Calculated properties

hybrid DFT (HSE06) predicts that Sb on C's site in C [Fd-3m] (neutral, 1 unpaired electron) (remark: rough, as its electronic state depends on the k-points; the force constants are rough) has a Sb–C bond-stretching force constant (4 nearest C neighbours) of 35.0 eV/Å².